Calculated properties

Calculations on a La-on-Ga substitution in corundum-type Ga2O3 (neutral, La relaxed off-center) with HSE06 yield a length of each of the 3 shortest La–O contacts, counting neighbors of La and of its unrelaxed position of 2.18 Å, a spring constant for stretching between lanthanum and each of the 3 closest oxygen atoms adjacent to it or to its initial position of 11.6 eV/Å², a distance r(La–O) to the 4th–6th closest O (counting the neighbours of La and those of its starting position) of 2.52 Å and a longitudinal spring constant between lanthanum and its 4th through 6th nearest oxygen atoms among the neighbors of its relaxed and initial positions of 2.0 eV/Å².